Calculated properties

| Crystal | Symmetry | Method | Result | lab value |
|---|---|---|---|---|
| calcite LuBO3 | R-3c | DFT (PBE) | volumetric mass density 6.669 g cm⁻³; mean nearest-neighbor separation 1.563 angstrom; lattice constant a 4.962 angstrom; lattice parameter c 16.38 angstrom; average distance from the Lu site to its 6 nearest neighbors 2.260 angstrom | a = 4.913, c = 16.214 Å (calcite type); LuBO3 (phase not stated): density = 6.9 g/cm³ |
| Pt₁₀Sn₃Zn₃ | Amm2, orthorhombic | SevenNet-0 (machine-learned potential) | lowest zone-center optical phonon frequency (negative if imaginary) -25.63 cm-1 | - |